First-principles data

compound & symmetry & system & method & remark & result \\
\hline
GaInAs$_{2}$ & R-3m, #166 & - & r2SCAN & doubtful & average band velocity magnitude at E$_{F}$ 7.606 10⁵ m/s \\
InNiCo & P3m1, #156 & - & SevenNet-l3i5 (machine-learned potential) & - & mean atomic volume 14.1 Å^3/atom \\
Y$_{2}$LuO$_{4}$Cl & P4/mmm, #123 & 3 GPa & SevenNet-l3i5 (machine-learned potential) & - & mean atomic volume 16.2 Å^3/atom \\
Cr$_{2}$NbSi$_{6}$ & C222, #21 & - & MACE-MPA-0 (machine-learned potential) & - & ΔH$_{f}$ -0.37 eV atom⁻¹ \\